Simulation summary

According to DFT-PBEsol, TaNbW2C2N2 in Pmm2 (+1.5% biaxial strain in the (001) plane) has a volume of 10.7 Å³ per atom.